First-principles data

chlorine substituting for oxygen in amorphous indium gallium oxide with In:Ga = 2:1 by DD-PBE0 (remark: a learned potential made the glass; not checked against measurements; only 4 of 8 sites gave a value; the sites that gave a value needn't be typical) → standard deviation over sites of the reaction energy of filling the O vacancy (from ½Cl2, charge 0 when empty and +1 when filled, Fermi level at the conduction band minimum) 0.65 eV, standard deviation over sites of the reaction energy of filling the O vacancy (from ½Cl2, charge +2 when empty and +1 when filled, Fermi level at the conduction band minimum) 0.23 eV
reaction Mo(OH)* → Mo* + OH* on Si-terminated hexagonal MoSi2(10-11) by rev-vdW-DF2 (remark: the saddle has no imaginary mode on a rigid slab) → Mo-O distance in the transition state (breaking bond) 2.41 Å, net Bader charge on the adsorbate in the transition state -0.37 e, zero-point correction to the forward barrier 0.02 eV